{"compound": "AuCuGaAl", "space_group": "F-43m", "system": "on the lattice of NiCuGaAl", "method": "DFT-PBEsol", "calculated band gap [eV]": 0.00}
{"compound": "ordered In0.25Ga0.25Al0.5N", "space_group": "C2/m", "method": "DFT-HSE06", "calculated band gap [eV]": 3.43}
{"compound": "ordered Cd0.75Hg0.25S", "space_group": "Amm2", "system": "-0.75% biaxial strain in the (010) plane", "method": "mBJ", "calculated band gap [eV]": 2.06}
{"compound": "ordered NaBr0.5I0.5", "space_group": "R-3m", "method": "HSE12", "calculated band gap [eV]": 4.67}
{"compound": "V5CoSi2", "space_group": "P-4m2", "method": "optB86b-vdW", "calculated band gap [eV]": 0.00}
{"compound": "Ge6Si5C3", "space_group": "Cm", "system": "at 8 GPa", "method": "BEEF-vdW", "calculated band gap [eV]": 0.00}
{"compound": "Ti2Ni4ZnAl", "space_group": "P-3m1", "system": "-2.4% uniaxial strain along [1-100]", "method": "HISS", "calculated band gap [eV]": 0.00}
{"compound": "gallium selenide (GaSe)", "space_group": "F-43m", "method": "DFT (LDA)", "calculated band gap [eV]": 0.00, "measured": "GaSe (phase not stated): band gap 2.0 eV (approximate value)"}